Calculated properties

tetragonal Sr2SiO4 (I4/mmm) by SevenNet-l3i5 (machine-learned potential) => E_form -2.78 eV per atom [experiment: Sr2SiO4 (orthorhombic, Pnma): formation enthalpy = -2305 kJ/mol (298 K)]